* MgZnAl in P$\bar{6}$2m, #189: hybrid DFT (HSE06) (remark: doubtful: it includes the strain energy of another functional's geometry) formation energy -0.04 eV per atom